DFT results

IrRh2S8 (P-1) by PET-MAD-S 1.6 (machine-learned potential) → Hill-averaged shear modulus GH 61.36 GPa, modulus of elasticity (Hill average) 152.9 GPa, ω_max(Γ) of the simulation cell 431.1 1/cm, formation energy referenced to the R-3 phases of Ir3S8 and Rh3S8 3.618 meV per atom, ν (Hill average) 0.246, longitudinal acoustic velocity (polycrystalline average) 5.535 km/s
Ag2In2STe3 (C2) by hybrid DFT (HSE06) → Hill-averaged shear modulus GH 15.24 GPa, modulus of elasticity (Hill average) 40.83 GPa, ν (Hill average) 0.339, longitudinal acoustic velocity (polycrystalline average) 3.329 km/s, vt (polycrystal) 1.642 km/s, elastic-constant Debye temperature TD 173.6 K
Zr8Zn2CdInC4 (Imm2) by SevenNet-l3i5 (machine-learned potential) → Hill-averaged shear modulus GH 50.86 GPa, modulus of elasticity (Hill average) 132.0 GPa, ω_max(Γ) of the simulation cell 577.2 1/cm, ν (Hill average) 0.298, longitudinal acoustic velocity (polycrystalline average) 5.184 km/s, vt (polycrystal) 2.781 km/s
Ag2Zn2TeO6 (C2/m) by MACE-MPA-0 (machine-learned potential) → Hill-averaged shear modulus GH 22.45 GPa, modulus of elasticity (Hill average) 60.55 GPa, ν (Hill average) 0.349, longitudinal acoustic velocity (polycrystalline average) 4.087 km/s, vt (polycrystal) 1.969 km/s, elastic-constant Debye temperature TD 268.0 K
Nb3WRh4Ni8 (I4/mmm) by MACE-MPA-0 (machine-learned potential) → Hill-averaged shear modulus GH 114.1 GPa, modulus of elasticity (Hill average) 297.6 GPa, ω_max(Γ) of the simulation cell 244.5 1/cm, formation energy referenced to the P4/mmm phases of WRhNi2 and NbRhNi2 -13.75 meV per atom, ν (Hill average) 0.304, longitudinal acoustic velocity (polycrystalline average) 6.204 km/s
Sc2Ru3Al (Cmmm) by PET-MAD-S 1.6 (machine-learned potential) → Hill-averaged shear modulus GH 69.01 GPa, modulus of elasticity (Hill average) 180.0 GPa, ν (Hill average) 0.304, longitudinal acoustic velocity (polycrystalline average) 5.692 km/s, vt (polycrystal) 3.019 km/s, elastic-constant Debye temperature TD 404.1 K
Ca4ZnO5 (I4) by rigid-ion Morse (force field) → Hill-averaged shear modulus GH 67.44 GPa, modulus of elasticity (Hill average) 170.1 GPa, elastic modulus C11 242.5 GPa, elastic modulus C12 77.97 GPa, elastic modulus C13 50.12 GPa, elastic modulus C33 230.4 GPa
Cu9CoSb2 (P-3m1) by MACE-MPA-0 (machine-learned potential) → Hill-averaged shear modulus GH 25.01 GPa, modulus of elasticity (Hill average) 69.55 GPa, ω_max(Γ) of the simulation cell 207.9 1/cm, formation energy referenced to the Pm-3m phases of Cu3Sb and Cu3Co 32.67 meV per atom, ν (Hill average) 0.390, longitudinal acoustic velocity (polycrystalline average) 3.987 km/s
Ni6In2N (Fm-3m) by MACE-MPA-0 (machine-learned potential) → Hill-averaged shear modulus GH 54.60 GPa, modulus of elasticity (Hill average) 146.0 GPa, elastic modulus C11 191.5 GPa, elastic modulus C12 127.6 GPa, elastic modulus C44 78.17 GPa, ν (Hill average) 0.337
Fe2Ir3RhPt3 (Cm) by MACE-MPA-0 (machine-learned potential) (remark: not the ground state) → Hill-averaged shear modulus GH 128.6 GPa, modulus of elasticity (Hill average) 334.1 GPa, ω_max(Γ) of the simulation cell 201.6 1/cm, formation energy referenced to the C2/m phases of Fe2Ir4Pt3 and Fe2Rh4Pt3 -5.988 meV per atom, ν (Hill average) 0.299, longitudinal acoustic velocity (polycrystalline average) 5.039 km/s
In3SnBi (P21/m) by SevenNet-l3i5 (machine-learned potential) → Hill-averaged shear modulus GH 3.38 GPa, modulus of elasticity (Hill average) 9.78 GPa, ν (Hill average) 0.449, longitudinal acoustic velocity (polycrystalline average) 2.177 km/s, vt (polycrystal) 0.665 km/s, elastic-constant Debye temperature TD 73.23 K
Mg4PdZn2 (R-3m) by PET-OMat-S (machine-learned potential) → Hill-averaged shear modulus GH 24.36 GPa, modulus of elasticity (Hill average) 63.07 GPa, elastic modulus C11 91.07 GPa, elastic modulus C12 47.37 GPa, elastic modulus C13 22.28 GPa, elastic modulus C33 95.60 GPa
La3Pt2NiSn3 (P-62m) by PET-OMat-S (machine-learned potential) → Hill-averaged shear modulus GH 37.75 GPa, modulus of elasticity (Hill average) 98.99 GPa, elastic modulus C11 129.7 GPa, elastic modulus C12 52.74 GPa, elastic modulus C13 72.67 GPa, elastic modulus C33 134.2 GPa
Ti7Ni6 (R-3m) by MEAM (force field) → Hill-averaged shear modulus GH 44.80 GPa, modulus of elasticity (Hill average) 121.1 GPa, elastic modulus C11 231.0 GPa, elastic modulus C12 97.63 GPa, elastic modulus C13 92.12 GPa, elastic modulus C33 203.7 GPa
MgTi2C (P63/mmc) by PET-OMAD-S (machine-learned potential) → Hill-averaged shear modulus GH 57.61 GPa, modulus of elasticity (Hill average) 142.5 GPa, elastic modulus C11 227.4 GPa, elastic modulus C12 60.83 GPa, elastic modulus C13 29.58 GPa, elastic modulus C33 145.9 GPa
CrTe2I (C2/m) by rVV10 → Hill-averaged shear modulus GH 14.12 GPa, modulus of elasticity (Hill average) 35.73 GPa, max. atomic spin moment ms 3.080 μB, ν (Hill average) 0.266
Zn3CdSSe2Te (Ima2) by MACE-MPA-0 (machine-learned potential) → Hill-averaged shear modulus GH 19.92 GPa, modulus of elasticity (Hill average) 52.47 GPa, ω_max(Γ) of the simulation cell 242.9 1/cm, formation energy referenced to the Amm2 phases of Cd4SSe2Te and Zn4SSe2Te 13.35 meV per atom, ν (Hill average) 0.317, longitudinal acoustic velocity (polycrystalline average) 3.846 km/s
La2Cr2CSi2 (I4/mmm) by SevenNet-0 (machine-learned potential) → Hill-averaged shear modulus GH 24.87 GPa, modulus of elasticity (Hill average) 64.79 GPa, elastic modulus C11 149.3 GPa, elastic modulus C12 54.12 GPa, elastic modulus C13 38.64 GPa, elastic modulus C33 42.68 GPa
ZrTiMo2C4 (C2/m) by SevenNet-l3i5 (machine-learned potential) → Hill-averaged shear modulus GH 139.7 GPa, modulus of elasticity (Hill average) 355.6 GPa, ν (Hill average) 0.273, longitudinal acoustic velocity (polycrystalline average) 7.909 km/s, vt (polycrystal) 4.420 km/s, elastic-constant Debye temperature TD 658.6 K
Mg2Al2S2Se3 (P-3m1) by PET-OMat-S+D3(BJ) (machine-learned potential) → Hill-averaged shear modulus GH 22.95 GPa, modulus of elasticity (Hill average) 58.02 GPa, elastic modulus C11 101.5 GPa, elastic modulus C12 33.12 GPa, elastic modulus C13 15.56 GPa, elastic modulus C33 57.56 GPa
BaSr7Pd2Au6 (Fmm2) by MACE-MPA-0 (machine-learned potential) → Hill-averaged shear modulus GH 16.89 GPa, modulus of elasticity (Hill average) 43.65 GPa, ω_max(Γ) of the simulation cell 115.2 1/cm, formation energy referenced to the Pmm2 phases of Sr4PdAu3 and Ba4PdAu3 2.817 meV per atom, ν (Hill average) 0.292, longitudinal acoustic velocity (polycrystalline average) 2.798 km/s
Pt2Pd8MgInGe2 (I4/mmm) by PET-OMat-S (machine-learned potential) → Hill-averaged shear modulus GH 48.27 GPa, modulus of elasticity (Hill average) 130.2 GPa, ω_max(Γ) of the simulation cell 249.2 1/cm, formation energy referenced to the P4/mmm phases of PtPd4InGe and PtPd4MgGe -1.599 meV per atom, ν (Hill average) 0.348, longitudinal acoustic velocity (polycrystalline average) 4.338 km/s
CsK2At3 (P-3m1) by PET-MAD-S 1.6+D3(BJ) (machine-learned potential) → Hill-averaged shear modulus GH 2.96 GPa, modulus of elasticity (Hill average) 8.15 GPa, elastic modulus C11 14.66 GPa, elastic modulus C12 7.09 GPa, elastic modulus C13 10.32 GPa, elastic modulus C33 13.92 GPa
LaPd2Ga (R-3m) by SevenNet-l3i5 (machine-learned potential) → Hill-averaged shear modulus GH 20.97 GPa, modulus of elasticity (Hill average) 58.59 GPa, elastic modulus C11 138.4 GPa, elastic modulus C12 92.68 GPa, elastic modulus C13 74.43 GPa, elastic modulus C33 108.8 GPa
Ca2MnO4 (Pbam) by MACE-MPA-0 (machine-learned potential) → Hill-averaged shear modulus GH 66.03 GPa, modulus of elasticity (Hill average) 168.4 GPa, ν (Hill average) 0.275, longitudinal acoustic velocity (polycrystalline average) 7.382 km/s, vt (polycrystal) 4.113 km/s, elastic-constant Debye temperature TD 593.9 K
Y3PSb2 (Fmmm) by CHGNet 0.3.0 (machine-learned potential) → Hill-averaged shear modulus GH 7.21 GPa, modulus of elasticity (Hill average) 20.64 GPa, elastic modulus C11 71.33 GPa, elastic modulus C12 59.26 GPa, elastic modulus C13 29.79 GPa, elastic modulus C33 80.85 GPa
Sb2ScAlO6 (R3m) by hybrid DFT (HSE06) → Hill-averaged shear modulus GH 42.72 GPa, modulus of elasticity (Hill average) 111.9 GPa, elastic modulus C11 214.3 GPa, elastic modulus C12 100.5 GPa, elastic modulus C13 34.08 GPa, elastic modulus C33 150.8 GPa
V5W3Pd4 (I4mm) by PET-OMat-S (machine-learned potential) → Hill-averaged shear modulus GH 31.05 GPa, modulus of elasticity (Hill average) 88.42 GPa, ω_max(Γ) of the simulation cell 310.1 1/cm, formation energy referenced to the P4/nmm phases of V2Pd and W2Pd 45.32 meV per atom, ν (Hill average) 0.424, longitudinal acoustic velocity (polycrystalline average) 4.515 km/s
MgPtIn (I4mm) by MACE-MPA-0 (machine-learned potential) → Hill-averaged shear modulus GH 27.05 GPa, modulus of elasticity (Hill average) 73.64 GPa, elastic modulus C11 95.62 GPa, elastic modulus C12 84.41 GPa, elastic modulus C13 72.70 GPa, elastic modulus C33 155.4 GPa
Fe4Ni3Pt3Cu2 (I4/mmm) by EAM (force field) → Hill-averaged shear modulus GH 49.14 GPa, modulus of elasticity (Hill average) 134.8 GPa, ω_max(Γ) of the simulation cell 273.1 1/cm, formation energy referenced to the P4/mmm phases of Fe2Ni3Cu and Fe2Pt3Cu -25.95 meV per atom, ν (Hill average) 0.371, longitudinal acoustic velocity (polycrystalline average) 4.285 km/s
TiGa3O6 (R3) by MACE-MPA-0 (machine-learned potential) → Hill-averaged shear modulus GH 69.85 GPa, modulus of elasticity (Hill average) 184.6 GPa, ω_max(Γ) of the simulation cell 563.0 1/cm, formation energy referenced to the R-3c phases of Ga2O3 and Ti2O3 25.24 meV per atom, ν (Hill average) 0.322, longitudinal acoustic velocity (polycrystalline average) 6.823 km/s
HfRhAs (P-62m) by PET-MAD-S 1.6 (machine-learned potential) → Hill-averaged shear modulus GH 71.87 GPa, modulus of elasticity (Hill average) 189.0 GPa, elastic modulus C11 264.8 GPa, elastic modulus C12 118.1 GPa, elastic modulus C13 129.7 GPa, elastic modulus C33 245.2 GPa